Simulation summary

## B2 indium(II) telluride, pressure: 3 GPa
HSE06 results
density of states N(E) averaged over approximately E_F ± 0.2 eV: 0.416 states/eV per atom
average v_F: 9.927 10⁵ m/s

## scandium digermanide (ScGe2) (Cmcm, no. 63), [100], [001] shear strain component = +1.12%
PBEsol results
density of states N(E) averaged over approximately E_F ± 0.2 eV: 0.381 states/eV per atom
E_strain: 0.682 meV/atom
shearing stress (τ): 1.082 GPa